Calculated properties

Crystal	System	Method	Remark	Segregation energy relative to the film center (negative = favorable) [eV per Si]
slab model of the monoclinic HfO2 (001) surface (P21/c, free-standing, 6 cation layers)	2×1 cell, bare, doped with 1 Si for Hf per 53 Å² cell, dopants in the second cation layer	one-shot HSE06 on r2SCAN+rVV10 orbitals and geometries	the same calculation in r2SCAN+rVV10 missed its lab check	-0.541